First-principles data

Crystal	Symmetry	Case	Theory	Remark	Result
TaSi5C6	P3m1	P_C (site 1 of 6), 16.7% P substitution	DFT (PBE)	doubtful: the average over energy may be far from the value at the Fermi level itself, and can even change the other way	density of states within about 0.4 eV of the Fermi level 0.176 states/eV per atom
AgNiSn2	P-3m1	-	DFT (PBE)	-	density of states within about 0.2 eV of the Fermi level 0.447 states/eV per atom; mean Fermi velocity 7.527 10⁵ m/s
B4N3P	R-3m	sheet, 3 layers	PET-OMAD-S+D3(BJ) (machine-learned potential)	-	cleavage energy 0.42 J/m²
(010) PbCl2-type BaCl2 surface	-	t_film = 9.4 Å	PBEsol+D3	-	electron affinity 1.90 eV
Ga4As3P	P-43m	neutral As vacancy, 32-atom cell, from the pure elements	SevenNet-0 (machine-learned potential)	-	formation energy 2.53 eV
delafossite PdCoO2	R-3m	neutral V_Pd, 28 atoms/cell	DFT (PBEsol)	-	mean outward shift of the defect site's first shell of neighbours 0.023 Å; largest shift of a host atom 0.023 Å
TiSi	-	(100) thin film, about 11 Å thick, with zirconium in place of the outermost titanium	DFT (PBE)	-	calculated band gap 0.00 eV
ordered Zn0.75Cd0.25Te	P-43m	-	PW91	-	volume 30.7 Å³ per atom
(11-20) GaAlPSb surface	P3m1	t_film = 8.2 Å	hybrid DFT (HSE06)	-	ionization energy 5.44 eV
MgHg3Zn2O6	P3m1	-	DFT (LDA)	-	calculated gap between filled and empty levels 0.000 eV
ordered CdS0.5Se0.5	P3m1	-	PBE+D3(BJ)	-	volume 27.2 Å³ per atom
SnSi2	C2/m	neutral Sn_Si (next to 3 Si and 1 Sn), 36 atoms/cell	hybrid DFT (HSE06)	doubtful: the step to a band edge, which was taken from another method's bands, may not hold here	calculated widest gap near the Fermi level 0.829 eV; calculated gap between filled and empty levels 0.829 eV
half-Heusler TiPtGe	-	Co_Pt, 1/8 substitution	revPBE	doubtful: it includes the strain energy of another functional's geometry	substitution energy 1.16 eV
1T-TiS2	P-3m1	Ta_Ti, 1/9 substitution	rev-vdW-DF2	doubtful	density of states within about 0.4 eV of the Fermi level 0.262 states/eV per atom
GaAl4P3As2	Cm	neutral P_As (next to 1 Al and 3 Ga), 30 atoms/cell	PBE0@PBE	-	calculated widest gap near the Fermi level 2.530 eV; calculated gap between filled and empty levels 2.530 eV
(11-20) GaTaC2 surface	R3m	t_film = 6.9 Å	PBE0@PBE	-	calculated band gap 2.04 eV